Formula	Symmetry	System	Functional	Remark	Work function [eV]
ScZr2In3(100) surface	Cmmm	4.4 Å thick film	DFT-HSE06	-	3.76
LaSc2Al2(100) surface	P4/mbm	4.3 Å thick film	DFT-PBEsol	-	3.85
Ba2Zn(110) surface	I4/mmm	14.3 Å thick film	r2SCAN+SOC	-	2.45
L10 TaIr(110) surface	-	10.1 Å thick film	mBEEF	-	4.76
Au4In2Sb(10-11) surface	R-3m	9.3 Å thick film	DFT-r2SCAN	doubtful: the cells may differ in a second way, such as a distortion that only some of them made, so their differences needn't come from the stated change	4.61
TiNbGe(101) surface	P4/nmm	9.7 Å thick film	HISS	-	3.08
ScNiSi3(100) surface	Cmmm	7.6 Å thick film	vdW-DF-cx	-	4.49
WPt2	Cmcm	(001) surface, 6.8 Å film	r2SCAN+SOC	-	5.33
TiV2NiSi2(11-20) surface	R-3m	7.4 Å thick film	DFT (LDA)	-	4.25
Y2Pd2In	P4/mbm	(100) surface, 15.3 Å film	DFT-HSE06	-	3.18
HfPd4In3(100) surface	I4/mmm	6.9 Å thick film	DFT-HSE06	-	4.39
Cu7Zn2Ga2(010) surface	Imm2	5.4 Å thick film	DFT (LDA)	-	4.61
Ag7Cu2(0001) surface	R-3	13.6 Å thick film	DFT-PBEsol	doubtful	4.64
Zr3GaN(110) surface	Cmcm	6.4 Å thick film	DFT-PBEsol	-	3.45
SrRh2Sn2(101) surface	I4/mmm	4.1 Å thick film	r2SCAN+SOC	-	4.50
Au5Al	-	slab model of the (10-10) surface, ~13 Å thick ({11-20} of the parent hexagonal lattice), outermost Au replaced by Cu	DFT-r2SCAN	-	4.81
MgSc3In2	-	slab model of the (110) surface, t ≈ 8 Å, outermost In atoms replaced with Ga	DFT-HSE06	-	3.79
ZrCrB(001) surface	P4/nmm	13.4 Å thick film	SCAN+rVV10	-	3.81
Ru2RhAl3(10-10) surface	P-3m1	14.6 Å thick film	DFT-r2SCAN	-	4.46
TaRh6Pt5	Cmmm	(010) surface, 17.4 Å film	DFT-PBEsol	-	5.29
YbAuSb(10-10) surface	P63mc	16.1 Å thick film	r2SCAN+D4+SOC	doubtful	4.25
TiPd2Sn	I4/mmm	(100) surface, 6.4 Å film	DFT-r2SCAN	-	4.43
NbV2C	Cmcm	(010) surface, 4.4 Å film	r2SCAN+D3(BJ)-ATM	-	3.87
Nb2MoCo(110) surface	Fm-3m	4.4 Å thick film	DFT-HSE06	doubtful	4.33
Pt2NiZn(100) surface	I4/mmm	7.8 Å thick film	DFT-PBEsol	-	5.18
Pd3Te2	-	slab model of the (010) surface, ~11 Å thick	DFT-PBEsol	-	4.57
MgPd2Cu	-	slab model of the (110) surface, t ≈ 11 Å, outermost Cu atoms replaced with Au	OFR2	-	4.42
Au3Ag(100) surface	I4/mmm	6.1 Å thick film	r2SCAN+SOC	-	4.90
TiRuCoGe	F-43m	(110) surface, 8.4 Å film	DFT-PBEsol	-	4.44
Ag5Cu	-	slab model of the (010) surface, film thickness ca. 8 Å, Miller–Bravais indices {11-20} in the underlying hexagonal lattice	DFT-PBEsol	-	4.30
Ca2Pd6Ge3	P-62m	(10-10) surface, 12.6 Å film	DFT-HSE06	-	3.63
Hf5Ru6Sn(001) surface	Immm	6.8 Å thick film	r2SCAN+SOC	-	4.54